Calculated properties

| crystal | system | method | remark | IIR per cell (E ⊥ surface) [km/mol] |
|---|---|---|---|---|
| Si(111):H with one H on every atop site | band of the Si-H stretch of SiH bonded to three Si (3 modes per cell) at the reacting site after the step Si-H* + MoO2Cl2 → Si-MoO2Cl* + HCl, cell area 1.2 nm² | rev-vdW-DF2 | not checked against measurements; the product may have lower forms | 12 |
| α-cristobalite SiO2(101) surface with 4.9 single silanol groups per nm² | band of the Mo-O stretch of OH bonded to Mo (mixed with the motion of the slab's own bonds; one mode per cell) at the reacting site after the step O-MoCl4* + H2O → O-MoCl3(OH)* + HCl (earlier: MoCl5 binds at O-H and loses Cl as HCl), cell area 1.6 nm² | rev-vdW-DF2 | not checked against measurements; the product may have lower forms; less sure, as it couples to atoms that were held | 6.1 |